First-principles data

[r2SCAN] Ca2RhAuN (P4/mmm): 4d orbital population per Rh atom (occupied states) = 8.1, EF-referenced center of mass of the occupied Rh 4d partial DOS = -2.72 eV, 5d orbital population per Au atom (occupied states) = 9.9, EF-referenced center of mass of the occupied Au 5d partial DOS = -4.53 eV, 2p orbital population per N atom (occupied states) = 4.3, EF-referenced center of mass of the occupied N 2p partial DOS = -4.52 eV
[r2SCAN+rVV10] orthorhombic Ba₁₁InAs₉ (Iba2): 5p orbital population per Ba atom (occupied states) = 6.0, mean energy of the filled barium 5p states measured from the valence band edge = -13.41 eV, 5s orbital population per In atom (occupied states) = 1.2, mean energy of the filled indium 5s states measured from the valence band edge = -5.72 eV, 5p orbital population per In atom (occupied states) = 2.0, 4s orbital population per As atom (occupied states) = 1.8
[r2SCAN] cubic MnNiRhAl (F4̄3m): 3d orbital population per Mn atom (occupied states) = 5.6, EF-referenced center of mass of the occupied Mn 3d partial DOS = -2.96 eV, 3d orbital population per Ni atom (occupied states) = 8.8, EF-referenced center of mass of the occupied Ni 3d partial DOS = -2.64 eV, 4d orbital population per Rh atom (occupied states) = 8.5, EF-referenced center of mass of the occupied Rh 4d partial DOS = -3.27 eV
[r2SCAN+rVV10] monoclinic Rb₂Li₂PaSe₄ (C2/m): 4p orbital population per Rb atom (occupied states) = 6.0, mean energy of the filled rubidium 4p states measured from the valence band edge = -11.94 eV, 6d orbital population per Pa atom (occupied states) = 2.4, 5f orbital population per Pa atom (occupied states) = 1.8, mean energy of the filled protactinium 5f states measured from the valence band edge = -1.00 eV, 4p orbital population per Se atom (occupied states) = 4.9
[r2SCAN+rVV10] monoclinic Si(NH₃)₂F₄ (P2₁/c): 2p orbital population per F atom (occupied states) = 5.7, mean energy of the filled fluorine 2p states measured from the valence band edge = -1.92 eV
[r2SCAN] rhombohedral MgAg₃Au₂ (R32): 4d orbital population per Ag atom (occupied states) = 9.9, EF-referenced center of mass of the occupied Ag 4d partial DOS = -4.89 eV, 5d orbital population per Au atom (occupied states) = 9.8, EF-referenced center of mass of the occupied Au 5d partial DOS = -4.56 eV
[r2SCAN] MgGaAlO4 (P4122): 4s orbital population per Ga atom (occupied states) = 0.5, mean energy of the filled gallium 4s states measured from the valence band edge = -5.51 eV, 4p orbital population per Ga atom (occupied states) = 0.8, mean energy of the filled gallium 4p states measured from the valence band edge = -3.46 eV, 3p orbital population per Al atom (occupied states) = 0.7, mean energy of the filled aluminum 3p states measured from the valence band edge = -3.12 eV
[r2SCAN+rVV10] orthorhombic La₆GeS₄ (Cmcm): 5d orbital population per La atom (occupied states) = 2.1, EF-referenced center of mass of the occupied La 5d partial DOS = -2.74 eV, 4f orbital population per La atom (occupied states) = 0.2, EF-referenced center of mass of the occupied La 4f partial DOS = -2.28 eV, 4s orbital population per Ge atom (occupied states) = 1.4, EF-referenced center of mass of the occupied Ge 4s partial DOS = -7.91 eV
[r2SCAN] tetragonal Ce₂Hf₂O₅Se₂ (I4/mmm): 5d orbital population per Ce atom (occupied states) = 1.3, mean energy of the filled cerium 5d states measured from the valence band edge = -4.32 eV, 4f orbital population per Ce atom (occupied states) = 1.2, mean energy of the filled cerium 4f states measured from the valence band edge = -0.49 eV, 5d orbital population per Hf atom (occupied states) = 1.7, mean energy of the filled hafnium 5d states measured from the valence band edge = -6.18 eV
[r2SCAN+rVV10] monoclinic Tl₂Pb₃HfSe₆ (C2/m): 5d orbital population per Hf atom (occupied states) = 2.6, 4p orbital population per Se atom (occupied states) = 4.6, mean energy of the filled selenium 4p states measured from the valence band edge = -2.71 eV
[r2SCAN] tetragonal BaYSn (P4/nmm): 5p orbital population per Sn atom (occupied states) = 3.8, EF-referenced center of mass of the occupied Sn 5p partial DOS = -1.63 eV
[r2SCAN] tetragonal ThCuAsO (P4/nmm): 6d orbital population per Th atom (occupied states) = 1.8, EF-referenced center of mass of the occupied Th 6d partial DOS = -5.07 eV, 5f orbital population per Th atom (occupied states) = 0.7, EF-referenced center of mass of the occupied Th 5f partial DOS = -3.72 eV, 3d orbital population per Cu atom (occupied states) = 9.7, EF-referenced center of mass of the occupied Cu 3d partial DOS = -3.38 eV
[r2SCAN] Ba5Pt2Au5 (C2/m): 5p orbital population per Ba atom (occupied states) = 6.0, EF-referenced center of mass of the occupied Ba 5p partial DOS = -14.01 eV, 5d orbital population per Pt atom (occupied states) = 9.5, EF-referenced center of mass of the occupied Pt 5d partial DOS = -2.49 eV, 5d orbital population per Au atom (occupied states) = 9.8, EF-referenced center of mass of the occupied Au 5d partial DOS = -4.50 eV
[r2SCAN] tetragonal EuAu₂Al₂ (P4/nmm): 5d orbital population per Eu atom (occupied states) = 1.8, EF-referenced center of mass of the occupied Eu 5d partial DOS = -2.85 eV, 4f orbital population per Eu atom (occupied states) = 6.8, EF-referenced center of mass of the occupied Eu 4f partial DOS = -0.31 eV, 5d orbital population per Au atom (occupied states) = 9.6, EF-referenced center of mass of the occupied Au 5d partial DOS = -5.39 eV
[r2SCAN] rhombohedral Sc₈P₃NS₃ (R3̄m): 3p orbital population per S atom (occupied states) = 4.8, EF-referenced center of mass of the occupied S 3p partial DOS = -5.24 eV
[r2SCAN] α-tin(II) fluoride: 5s orbital population per Sn atom (occupied states) = 1.7, mean energy of the filled tin 5s states measured from the valence band edge = -3.49 eV, 5p orbital population per Sn atom (occupied states) = 0.9, mean energy of the filled tin 5p states measured from the valence band edge = -3.66 eV, 2p orbital population per F atom (occupied states) = 5.6, mean energy of the filled fluorine 2p states measured from the valence band edge = -4.38 eV